1. gaseous Hf(OMe)4(NCMe), NCMe: acetonitrile: PBE0-D3(BJ) d_min(Hf-O), central atom to ligand 1.920 angstrom, largest Hf-O separation between central Hf and a ligand O 1.954 angstrom, Hf-N bond length (central atom to ligand) 2.470 angstrom, intrinsic atomic orbital (IAO) charge of the central Hf atom 1.55 e, q(Hf) of the central atom from Bader analysis 2.71 e
2. gaseous Hf(OMe)4⁺, doublet, cation of: tetramethoxohafnium: ωB97X-D3(BJ) shortest Hf–O bond length (central atom to ligand) 1.893 angstrom, max. central atom-ligand distance d(Hf-O) 2.214 angstrom, narrowest O–Hf–O angle 103 degrees, largest ∠O–Hf–O 116 degrees
3. gaseous Hf(OMe)3(OSiMe3): PBE0-D3(BJ) d_min(Hf-O), central atom to ligand 1.913 angstrom, largest Hf-O separation between central Hf and a ligand O 1.937 angstrom, intrinsic atomic orbital (IAO) charge of the central Hf atom 1.59 e, q(Hf) of the central atom from Bader analysis 2.69 e
4. HfO2 (P21/c), baddeleyite structure, axes a < b < c, β = 100°, in tension along [101], other stresses relaxed: r²SCAN shortest Hf–O bond length at peak stress among bonds present in the unstrained crystal 2.01 angstrom, longest Hf-O distance at maximum stress among pairs that are neighbours in the undeformed lattice 2.43 angstrom, shortest O–O bond length at peak stress among bonds present in the unstrained crystal 2.58 angstrom, longest O–O bond length at peak stress (bonds as defined in the unstrained crystal) 2.60 angstrom